Computed values

A two-dimensional crystal of β-InSe (1-layer-thick film) was studied in PET-MAD-S 1.6+D3(BJ) (machine-learned potential), where its cleavage energy equals 0.30 J/m2.

Within AM05, the (110) surface of WNi (P4/mmm) (5.6 Å film) (remark: doubtful: it includes the strain energy of another functional's geometry) is found to have a surface energy of 3.47 J/m2.

Within DFT (PBE), substitutional Si on the As site (Si_As) in CuAu-type InGaAs2 (1-in-16 replacement) (remark: doubtful: it includes the strain energy of another functional's geometry) is found to have a substitution energy of 1.31 eV.

Within DFT-LDA, Sc3Ga2N5 (R-3m, no. 166) is found to have a computed band gap of 0.82 eV.

Within DFT (PBEsol), substitutional Ga on the Li site (Ga_Li) in Heusler LiAg2In (1-in-8 replacement) is found to have a density of states within about 0.4 eV of the Fermi level of 0.282 states/eV per atom.

Within PBEsol+D3, Bi4Sb4Se6TeS5 (Pm, no. 6) (remark: doubtful) is found to have a hole mass (harmonic mean over directions) of 0.574 m_e.

Within DFT (PBE), a neutral Sn-on-Mg antisite in antifluorite Mg2Sn (Fm-3m) (24-atom cell, Sn-rich) (remark: doubtful) is found to have a formation energy of 0.59 eV.

the B2 PdCu(110) surface (Pm-3m, no. 221) (6.4 Å thick film) was studied in r2SCAN meta-GGA (remark: doubtful: it includes the strain energy of another functional's geometry), where its surface energy equals 1.63 J/m2.

A neutral W-on-Mo antisite defect (W_Mo) (site 1 of 2) in WMo3S8 (P-6m2, no. 187) (relative to the pure elements, supercell of 48 atoms) was studied in optB86b-vdW (remark: doubtful: it includes the strain energy of another functional's geometry), where its formation energy equals 0.21 eV.

Ge2Sb2Te5 (Cm, no. 8) was studied in DFT-LDA, where its formation energy equals -0.06 eV/atom. Experiment gives Ge2Sb2Te5 (layered tetradymite-like, P-3m1) a formation enthalpy of -96.16 kJ/mol (298 K, silver-saturated, extrapolated from 455-505 K, EMF of galvanic cells).

Within DFT (PBE), substitutional F on the O site (F_O) (next to 1 Mg and 3 Zn) in MgZnO2 (P3m1, no. 156) (x_F = 5.56%) is found to have a lattice constant a of 3.315 Å, a lattice constant c of 5.249 Å, a mean distance from the doped site to its 4 nearest neighbours of 2.208 Å and a change in volume per atom of 2.002 %.

Within Stillinger-Weber (force field), CdHgZnTe3 (Imm2, no. 44) is found to have a volume of 31.9 Å³/atom.

A two-dimensional crystal of GaTe was studied in revPBE+D3(BJ), where its electron affinity equals 3.52 eV.

Within DFT (PBEsol), Cd substituting for Ga in GaAl3As2SbP (Pm) (1 in 4) is found to have a computed gap between filled and empty levels of 0.000 eV.

Within DFT (PBEsol), the MgCdZn2O4(010) surface (Amm2, no. 38) (11.8 Å thick film) is found to have a mean distance to the nearest neighbour of 1.941 Å, a distance between the film's outermost nuclei of 10.70 Å and a shortest distance between two atoms of 1.879 Å.

ZrMoTe4 (P21/m, no. 11) was studied in MACE-MPA-0 (machine-learned potential) (remark: doubtful: it includes the strain energy of another functional's geometry), where its formation energy equals -0.55 eV/atom.